| Compound | Case | Theory | Remark | Result |
|---|---|---|---|---|
| clean (0001) face of Al2O3 in the alpha phase | surface Al atom (bonded to 3 O, and to O of the adsorbate; 0.3 Å above the adsorbate-free surface's top heavy atom) beside intact adsorbed EtCOOH, surface concentration Γ = 0.73 nm⁻² | PBEsol ΔSCF on r2SCAN+rVV10 geometries | at best metastable, as a reacted form is lower | Al 2p3/2 CLS relative to the substrate component -0.01 eV |
| gas-phase reaction AlMe2(OiPr) → AlMe2 + OiPr | - | a collision-limit estimate on r2SCAN-D4//PBE0-D3(BJ) | not checked against measurements | upper bound on log10(k∞/s⁻¹) at 200 °C -32.4; upper bound on log10(k∞/s⁻¹) at 300 °C -23.3; upper bound on log10(k∞/s⁻¹) at 400 °C -17.0 |
| HfI4 on TiN(111) capped by 1 ML O in the N lattice sites of the next layer | 1.08 intact molecules per nm² | rev-vdW-DF2 | not checked against measurements; an idealized termination; at best metastable, as a reacted form is lower in r2SCAN+rVV10; a bond of the surface opens | adsorption energy, defined as E(adsorbate/surface) − E(surface) − E(free adsorbate) -0.48 eV |
| gas-phase fragmentation of BaCl⁺ to Cl⁺ and neutral Ba | - | ωB97M-V//ωB97X-D3(BJ) | not checked against measurements | 0 K dissociation energy 12.66 eV |
| gas-phase abstraction Ru(EtCp)(dmpd) + H → Ru(cyclo[C(CH2CH2)CHCHCHCH])(dmpd) + H2 | dmpd: 2,4-dimethylpentadienyl | ωB97M-V//ωB97X-D3(BJ) | - | Eckart tunnelling correction κ for the highest-energy TS at 100 °C 1.6; Eckart tunnelling correction κ for the highest-energy TS at 200 °C 1.4; Eckart tunnelling correction κ for the highest-energy TS at 300 °C 1.3; Eckart tunnelling correction κ for the highest-energy TS at 400 °C 1.2 |
| interstitial oxygen in low-density amorphous InGaZnO4 (5.53 g/cm³) | site whose relaxed q = 0 state is a peroxy group, bonds in Å: first O to Ga 1.87 and Zn 1.95, second O to Zn 1.96 and 2.19 | HSE06 | a learned potential made the glass; not checked against measurements, and a related check on crystals missed; a single hole may be bound too weakly; one site in one model; includes a lasting rearrangement of the glass | effective electron correlation energy (U) 0.24 eV |
| bond scission in Mo(OH)Cl4* yielding MoOCl4* + H* on hexagonal MoSi2(10-11) terminated by Si atoms | - | rev-vdW-DF2 | this method missed its lab check; the surface itself rearranges | activation energy (E_a) relative to the adsorbed reactant state 0.89 eV |
| cyclo[C(CH)CCCHCH]* to CHC(C)CHCHC* over Si-terminated NiSi2(111) | - | harmonic transition-state theory on r2SCAN+rVV10//rev-vdW-DF2 | the same calculation in rev-vdW-DF2 missed its lab check on barriers; the surface itself rearranges; the saddle has no imaginary mode on a rigid slab | log10 k_r (s⁻¹) for the reverse reaction at 300 °C 3.8 |
| adsorbate layer of CH on Al3Ti(110) with Al termination | surface cell area 1.4 nm² | r2SCAN+rVV10//rev-vdW-DF2 | not checked against measurements; the surface itself rearranges; at best metastable in rev-vdW-DF2; may be far too high, as forms that rebuild the surface were set aside | integral formation energy per adsorbate at 9.3 nm⁻², CH4(g)/H2(g) references 1.66 eV |
| Si vacancy with added H near the interface of SiO2 on Si(001) (model 3) | 3.4 Å on the silicon side of interface no. 1 | HSE06 | one site in one model; includes a wider rearrangement of the stack; this method missed its lab check | 0/-1 CTL with respect to the VBM of Si 0.53 eV |
| gaseous ZnI2 | name: zinc diiodide | ωB97M-V//ωB97X-D3(BJ) | - | contribution of zinc 4s atomic orbitals to the molecular orbital holding the excess electron in the relaxed anion 50 %; contribution of iodine 5p atomic orbitals to the molecular orbital holding the excess electron in the relaxed anion 33 %; excess-electron orbital weight outside the occupied free-atom shells (relaxed anion) 14 %; excess-electron orbital RMS radius (optimised anion) 2.4 angstrom |
| dissociation step *Al(CH3)Cl2 → *AlCl2 + *CH3 on the (110) facet of CoAl terminated by both Al and Co | - | harmonic transition-state theory on optB88-vdW//rev-vdW-DF2 | the same calculation in rev-vdW-DF2 missed its lab check on barriers | log10 of the forward rate coefficient in s⁻¹ at 200 °C 5.9; log10 of the forward rate coefficient in s⁻¹ at 300 °C 6.9; log10 of the forward rate coefficient in s⁻¹ at 400 °C 7.7; common logarithm of the rate constant of the back reaction in s⁻¹ per site, at 300 °C and unit coverages 5.4; base-10 logarithm of the reactive sticking coefficient at 300 °C 0.0 |
| substitutional aluminum at the Hf site in the 180° polarization domain wall lying on (100) in Pca2_1 HfO2 | DW type: tetragonal pattern conserved with no polar-layer offset, charge: -1, defect position in nonpolar parent cell: (0.5, 0, 0.5), DW area per defect: 51 Å², DW motion: O stays in its cation tetrahedron | r2SCAN+rVV10 | not checked against measurements; the wall slides freely from some places; the fixed cell favours places midway through a step; depends on the cell's width; uncorrected for its images' field, which can attract the wall | overall energy barrier for the domain wall to pass the defect, easier direction 0.850 eV; highest overall energy barrier for domain-wall motion past the defect in the harder direction 0.853 eV |
| SiH overlayer on Rh(211) | surface cell area 1.07 nm² | rev-vdW-DF2 | - | WF at 0.9 per nm² 5.14 eV; mean Bader partial charge summed over each adsorbate, at 0.9 adsorbates per square nanometer 0.65 e; WF at 3.7 per nm² 5.10 eV; mean Bader partial charge summed over each adsorbate, at 3.7 adsorbates per square nanometer 0.66 e; WF at 5.6 per nm² 5.04 eV; mean Bader partial charge summed over each adsorbate, at 5.6 adsorbates per square nanometer 0.67 e |
| bare molybdenum(110) | MoO2Cl2 adsorbed on a full inhibitor layer of pyrrole (bound by pyrrole → C4H4N* + ½ H2; 4.6 per nm²), less one molecule per cell,, 1.54 nm² supercell | optB88-vdW//r2SCAN+rVV10 | not checked against measurements; the inhibitors move aside, over an unknown barrier | adsorption energy for molecular (undissociated) adsorption, negative if favorable -4.00 eV |
| aqueous-phase ligand exchange [Zn(H2O)6]²⁺ + C6H5O⁻ → [Zn(C6H5O)(H2O)5]⁺ + H2O | ligand, in any protonation state: phenolate | ωB97M-V/SMD//B3LYP-D4 with no outer waters | this method missed its lab check; the method's mean absolute error on like measurements is 8.1 log units | log10 of the association constant at 25 °C 8.2; standard reaction Gibbs energy at 25 °C -47.1 kJ/mol |